Calculated properties

GFN1-xTB (tight binding) run on wurtzite InP in P63mc finished: Hill shear modulus = 25.25 GPa, Hill-averaged Young's modulus = 67.38 GPa, C11 = 102.7 GPa, C12 = 52.76 GPa, C13 = 43.20 GPa, C33 = 126.7 GPa; vs experiment: InP (F-43m): shear modulus = 34 GPa; InP (zincblende, F-43m): Young's modulus = 93.8 GPa (isotropic polycrystal average)
PET-OMat-S (machine-learned potential) run on tin silicide SnSi5 in P3m1, No. 156 finished: Hill shear modulus = 47.51 GPa, Hill-averaged Young's modulus = 117.3 GPa, C11 = 142.2 GPa, C12 = 40.72 GPa, C13 = 35.00 GPa, C33 = 156.8 GPa
DFT (PBEsol) run on NaAgSe in P4/nmm (remark: doubtful) finished: Hill shear modulus = 17.51 GPa, Hill-averaged Young's modulus = 45.91 GPa, C11 = 68.49 GPa, C12 = 21.85 GPa, C13 = 29.48 GPa, C33 = 65.65 GPa
PET-OMat-S+D3(BJ) (machine-learned potential) run on Mg5S3SeTe in Imm2 finished: Hill shear modulus = 15.19 GPa, Hill-averaged Young's modulus = 41.50 GPa, VRH Poisson's ratio = 0.366, polycrystalline longitudinal sound velocity = 5.036 km/s, transverse wave speed c_T in a polycrystalline solid = 2.314 km/s, elastic-constant Debye temperature T_D = 266.1 K
SevenNet-l3i5 (machine-learned potential) run on strontium magnesium germanide SrMgGe in F-43m, No. 216, lattice fixed to that of CaMgGe finished: Hill shear modulus = 23.98 GPa, Hill-averaged Young's modulus = 64.51 GPa, C11 = 107.3 GPa, C12 = 50.51 GPa, C44 = 21.41 GPa, VRH Poisson's ratio = 0.345
SevenNet-0 (machine-learned potential) run on strontium calcium cobalt oxide SrCaCo2O4 in I4/mmm, No. 139 finished: Hill shear modulus = 39.14 GPa, Hill-averaged Young's modulus = 102.9 GPa, C11 = 220.2 GPa, C12 = 60.84 GPa, C13 = 42.72 GPa, C33 = 130.1 GPa
GFN1-xTB (tight binding) run on Al5PAs4 in I-4m2, No. 119 finished: Hill shear modulus = 29.56 GPa, Hill-averaged Young's modulus = 77.42 GPa, C11 = 115.0 GPa, C12 = 33.48 GPa, C13 = 55.12 GPa, C33 = 92.76 GPa
PET-OMat-S (machine-learned potential) run on ZrCuPb intermetallic in P6_3/mmc, No. 194 finished: Hill shear modulus = 46.66 GPa, Hill-averaged Young's modulus = 120.4 GPa, C11 = 156.5 GPa, C12 = 75.23 GPa, C13 = 69.37 GPa, C33 = 126.2 GPa
DFT-LDA run on In4As3P in P-43m, No. 215 finished: Hill shear modulus = 28.36 GPa, Hill-averaged Young's modulus = 73.88 GPa, C11 = 87.07 GPa, C12 = 49.94 GPa, C44 = 37.69 GPa, VRH Poisson's ratio = 0.302
GFN1-xTB (tight binding) run on Al5P3As2 in R3m finished: Hill shear modulus = 33.59 GPa, Hill-averaged Young's modulus = 86.63 GPa, C11 = 121.5 GPa, C12 = 45.97 GPa, C13 = 37.90 GPa, C33 = 130.7 GPa
PET-MAD-S 1.6 (machine-learned potential) run on ZrTi3Si4 in Pm finished: Hill shear modulus = 93.18 GPa, Hill-averaged Young's modulus = 227.4 GPa, VRH Poisson's ratio = 0.220, polycrystalline longitudinal sound velocity = 7.496 km/s, transverse wave speed c_T in a polycrystalline solid = 4.490 km/s, elastic-constant Debye temperature T_D = 592.0 K
PET-OMAD-S (machine-learned potential) run on titanium cadmium silicide Ti2CdSi in I4/mmm, No. 139 finished: Hill shear modulus = 51.75 GPa, Hill-averaged Young's modulus = 135.8 GPa, maximum zone-centre phonon frequency ω_max of the modelled cell = 311.1 cm-1, energy relative to the Pmmm ordering = 4.708 meV per atom